{"formula": "Al2Pd4YCa", "sg": "No. 187", "xc": "MGGAC", "density of electronic states g(E) within roughly 0.2 eV on either side of the Fermi level [states/eV per atom]": 0.498}
{"formula": "In2AlMg", "sg": "No. 119", "case": "under biaxial strain of -1.5% in the (001) plane", "xc": "DFT-HSE06", "remark": "without LO-TO splitting", "highest optical phonon frequency at Γ [1/cm]": 198}
{"formula": "CuCsC2", "sg": "No. 123", "xc": "DFT-r2SCAN", "density [g/cm^3]": 3.242, "average distance from each atom to its closest neighbor [angstrom]": 1.943, "a [angstrom]": 4.799, "c [angstrom]": 4.904, "mean distance between the cesium site and the 8 closest atoms [angstrom]": 3.450}
{"formula": "GaNi2Pd", "sg": "No. 123", "case": "under biaxial strain of -0.8% in the (110) plane", "xc": "PET-OMat-S (machine-learned potential)", "remark": "without LO-TO splitting", "highest optical phonon frequency at Γ [1/cm]": 260}
{"formula": "CsBa2O6At", "sg": "R-3", "case": "on the lattice of RbBa2O6At", "xc": "optB86b-vdW", "calculated smallest valence-to-conduction band gap at the same k-point [eV]": 1.969}
{"formula": "Fr2K2BrCl3", "sg": "Pm", "xc": "DFT-PBEsol", "ε_∞ (isotropic average)": 2.601, "directionally averaged long-wavelength refractive index": 1.613}
{"formula": "Ga2Pd2Ge", "sg": "No. 164", "xc": "DFT (LDA)", "density of electronic states g(E) within roughly 0.2 eV on either side of the Fermi level [states/eV per atom]": 0.276}
{"formula": "HfV2S2Se3Te", "sg": "Cm", "xc": "HISS", "total magnetic moment per atom [Bohr magnetons per atom]": 0.28}
{"formula": "Ni4CuRh3", "sg": "No. 123", "xc": "DFT-PBEsol", "enthalpy of formation [eV/atom]": 0.05}
{"formula": "Co5Pt", "sg": "Cmmm", "xc": "DFT (LDA)", "density of electronic states g(E) within roughly 0.2 eV on either side of the Fermi level [states/eV per atom]": 1.209, "spin polarisation near the Fermi level [%]": -55.55, "max. atomic spin moment m_s [Bohr magnetons]": 1.643}
{"formula": "NiPdV", "sg": "No. 187", "xc": "r2SCAN+rVV10", "calculated E_g [eV]": 0.00}
{"formula": "NiScSi", "sg": "No. 189", "case": "in the unit cell of ScNiAl", "xc": "DFT-PBEsol", "density of electronic states g(E) within roughly 0.2 eV on either side of the Fermi level [states/eV per atom]": 0.392}